Computed values

Q: What does RPBE give for neutral C in an interstitial position in CoTe₂ (No. 58) (24-atom cell, Te-rich) (remark: doubtful: it includes the strain energy of another functional's geometry)?
A: The defect formation enthalpy ΔHf is 4.7 eV.

Task: estimate the r²SCAN+rVV10 result for WGeSi (No. 63) (remark: doubtful: it includes the strain energy of another functional's geometry).
Answer: formation enthalpy -0.1 eV per atom